Simulation summary

- In4AlGa3N8 (space group Pm): DFT-PBEsol (remark: doubtful: it includes the strain energy of another functional's geometry) energy of mixing from InGaN2 and InAlN2 in the Pm structure -3.310 meV/atom